First-principles data

When MnO6Pb2W (#225) is calculated with r2SCAN+U, the V/N is 13 Å³ per atom.